Calculated properties

compound, system, method, remark, result
β-phase Si3N4 (0001) surface functionalized with NH2 at 6.0 groups/nm² and NH at 6.0 groups/nm², "etch step (*N)2(*NH)Ge(NH2) + HF(g) + H2O(g) → (*N)2(*NH)GeF + H2O(g) + NH3(g) (HF replacing NH2, with H2O as the proton's relay; Ge in place of the reacting Si atom), 1.50 nm² slab model", r2SCAN+rVV10, -, "highest occupied level of the slab (before the step, relative to vacuum) -4.27 eV; lowest unoccupied level of the slab (before the step, relative to vacuum) -0.57 eV; highest occupied level of the slab (after the step, with any gaseous product gone, relative to vacuum) -4.49 eV; lowest unoccupied level of the slab (after the step, with any gaseous product gone, relative to vacuum) -0.60 eV"
"Si(100)-(2×1), with one Cl on each dimer atom", "etch step (*Si)2(*SiCl)SiCl + HF(g) → (*Si)2(*SiCl)SiF + HCl(g) (HF replacing Cl), 1.18 nm² cell", r2SCAN+rVV10, "its k-points omit Γ, so the gap may be too wide", "highest occupied level of the slab (before the step, relative to vacuum) -6.21 eV; lowest unoccupied level of the slab (before the step, relative to vacuum) -4.71 eV; highest occupied level of the slab (after the step, with any gaseous product gone, relative to vacuum) -6.27 eV"
α-quartz SiO2(0001) with 9.7 geminal silanols per nm², "etch step (*O)Si(OH)3 + H2O(g) → *OH + Si(OH)4(g) (H2O breaking the last Si-O back bond, with a neighbouring group of the surface as the proton's relay; once the site has reacted with 1 H2O), 1.44 nm² cell", r2SCAN+rVV10, -, "highest occupied level of the slab (before the step, relative to vacuum) -7.94 eV; lowest unoccupied level of the slab (before the step, relative to vacuum) -1.64 eV; change in the cell's outward dipole (at the transition state, from the surface before the step) -0.05 e Å"
"hydroxylated monoclinic HfO2(001), with 7.6 bridging OH per nm², after replacing 5.7 OH per nm² by F", 1.05 nm² cell, r2SCAN+rVV10, -, highest occupied level of the slab (relative to vacuum) -7.95 eV; lowest unoccupied level of the slab (relative to vacuum) -3.14 eV
Ge(111) with one H on every top Ge atom after H→I exchange of 7.2 per nm², A = 1.25 nm² per surface cell, r2SCAN+rVV10, this method missed its lab check on level shifts, highest occupied level of the slab (relative to vacuum) -4.92 eV; lowest unoccupied level of the slab (relative to vacuum) -4.49 eV
adsorbate-free anatase TiO2(101), A = 1.16 nm² per surface cell, HSE06//r2SCAN+rVV10, -, highest occupied level of the slab (relative to vacuum) -8.47 eV; lowest unoccupied level of the slab (relative to vacuum) -4.59 eV
"(0001) surface of fluorinated α-Al2O3, 15.3 bridging fluorine atoms per nm², with a further 2.9 HF per nm² adsorbed", A = 1.37 nm² per surface cell, r2SCAN+rVV10, "a rebuilt layer, which a real surface needn't reach", highest occupied level of the slab (relative to vacuum) -8.29 eV; lowest unoccupied level of the slab (relative to vacuum) -1.50 eV
H-passivated Si(001)-2×1, "neutral N atom on Si's site, lateral cell size 2.36 nm²", r2SCAN+rVV10, "includes a rearrangement of the surface; its k-points omit Γ, so the gap may be too wide; the dopant has lost some of that site's bonds", "highest occupied level of the slab (with N in the second atomic layer, relative to vacuum) -4.69 eV; lowest unoccupied level of the slab (with N in the second atomic layer, relative to vacuum) -3.76 eV"
H-terminated 4H-SiC(0001) (one H per surface Si atom), "etch step (*C)3SiH + HF(g) + HF(g) → (*C)3SiF + HF(g) + H2(g) (HF replacing H, with a second HF as the proton's relay), 0.98 nm² slab model", r2SCAN+rVV10, on the hexagonally stacked one of this polytype's two terraces, "highest occupied level of the slab (after the step, with any gaseous product gone, relative to vacuum) -6.31 eV; lowest unoccupied level of the slab (after the step, with any gaseous product gone, relative to vacuum) -3.49 eV; change in the cell's outward dipole (after the step, with any gaseous product gone, from the surface before the step) -0.10 e Å"
F-terminated Si0.5Ge0.5(100)-(2×1) with one F per dimer atom, "etch step (*GeF)(*Si)2SiF + HF(g) → (*GeF)(*Si)SiF2 + *SiH (HF breaking the Si-Si back bond), silicon atom with starting bonds of 1.60 Å to fluorine, 2.35 and 2.36 Å to silicon and 2.47 Å to germanium, losing the 2.36 Å bond, 1.22 nm² simulation cell", r2SCAN+rVV10, "its k-points omit Γ, so the gap may be too wide; one random arrangement of the alloy", "highest occupied level of the slab (before the step, relative to vacuum) -7.05 eV; lowest unoccupied level of the slab (before the step, relative to vacuum) -5.64 eV"
"amorphous Si2N2O with surface concentrations [NH2] = 1.7 nm⁻², [OH] = 3.4 nm⁻² and [NH] = 3.4 nm⁻²", "etch step (*NH)2(*O)Si(OH) + HF(g) → (*NH)2(*O)SiF + H2O(g) (HF replacing OH, with a neighbouring group of the surface as the proton's relay), Si site with initial bond lengths Si-O 1.62, 1.66 Å and Si-N 1.70, 1.73 Å, breaking the 1.62 Å bond, 1.18 nm² cell", r2SCAN+rVV10, "one patch of a glass that a learned potential made; one site of one small amorphous model; the surface is metastable, as it has a lower form", "highest occupied level of the slab (before the step, relative to vacuum) -5.58 eV; lowest unoccupied level of the slab (before the step, relative to vacuum) -1.14 eV"
"HBr/m-ZrO2(-111) at a coverage of 1.5 HBr per nm², starting from the clean surface", A = 1.33 nm² per surface cell, r2SCAN+rVV10, -, highest occupied level of the slab (relative to vacuum) -6.99 eV; lowest unoccupied level of the slab (relative to vacuum) -3.06 eV
clean AlN(10-10) surface, "etch step SF4(g) → 2 F (each on 1 Al) + SF2 (on 1 N) (SF4 breaking its S-F bond), 0.93 nm² slab model", r2SCAN+rVV10, -, "highest occupied level of the slab (before the step, relative to vacuum) -5.84 eV; lowest unoccupied level of the slab (before the step, relative to vacuum) -2.73 eV; change in the cell's outward dipole (with the products adsorbed, from the surface before the step) -0.45 e Å"